Q: What does r2SCAN give for the (20-1) surface of Zn2HfO4 (C2/m) (ending in O over Zn)?
A: The outward relaxation of surface O atoms relative to the slab center is 0.13 Å.

Q: What does r2SCAN give for the (010) surface of Cr2B (Fddd) (ending in Cr over Cr2B2)?
A: The E_vac − EF is 3.95 eV.
Measurements on Cr2B (Fddd) find a work function of 2.46 eV (extrapolated to 0 K from linear high-temperature dependence).

Q: What does r2SCAN give for the (110) surface plane of Mg2Si (magnesium silicide) (Fm-3m) (terminated by Mg2Si over Mg2Si)?
A: The calculated energy gap at the surface is 0.44 eV.

Task: estimate the HSE06 result for a selenium-on-aluminum antisite defect (Se_Al) in Al2GeSe (I-42d).
Answer: charge-state transition level (+1/0) referenced to the VBM 0.30 eV, charge-state transition level (+1/0) under the CBM 1.51 eV, charge-state transition level (0/-1) referenced to the VBM 0.79 eV and charge-state transition level (0/-1) under the CBM 1.02 eV

Q: What does PBE0 give for a pair made of boron replacing magnesium and lithium replacing magnesium (B_Mg–Li_Mg) in MgO (magnesium oxide) (Fm-3m)?
A: The charge-state transition level (+1/0) referenced to the VBM is 0.63 eV and the charge-state transition level (0/-1) referenced to the VBM is 6.75 eV.

Q: What does r2SCAN give for the YHfAu4 (110) surface (P4/mmm) (terminated by YHfAu4 over YHfAu4)?
A: The outward relaxation of surface Y atoms relative to the slab center is 0.24 Å and the outward relaxation of surface Hf atoms relative to the slab center is -0.20 Å.

Q: What does HSE06 give for a pair made of substitutional bismuth and substitutional phosphorus (Bi_Ge–P_Ge) in diamond-cubic germanium (remark: shallow levels aren't counted)?
A: The highest stable q is 2 e and the lowest stable q is 0 e.

Q: What does r2SCAN give for Cu2CdSnSeS3 (Cm)?
A: The E_hull is 17 meV/atom, the cohesive energy is 3.44 eV per atom, the D_calc is 5.04 g/cm³ and the heat of formation with spin-orbit effects included is -0.504 eV per atom.

Task: estimate the r2SCAN+rVV10 with HSE06 band edges result for a phosphorus vacancy (V_P) in Sr2ZnP2 (Ibam) (at the allowed chemical potentials that minimize its formation energy) (remark: further charges may be stable).
Answer: defect formation energy at mid-gap 0.97 eV

Q: What does r2SCAN give for a random alloy of Zr0.257Po0.743O2 (Fm-3m) (remark: The cell didn't keep the structure that is given, since its atoms moved up to 0.9 Å from their sites, so its values are those of a distorted form)?
A: The volume is 13.7 Å^3/atom.

Task: estimate the r2SCAN+U result for the (001) surface of ZnMn2F6 (P42/mnm) (ending in half a plane of ZnF2 over MnF2).
Answer: filled surface-state position with respect to the VB maximum 0.11 eV, energy separation of unfilled surface states below the conduction-band bottom 0.38 eV and isotropic part of the surface stress tensor (positive for tension) 0.1 N/m

Task: estimate the r2SCAN result for a randomly substituted solid solution of Zn0.5Ti0.5NiSb (F-43m).
Answer: volume 17.1 Å^3/atom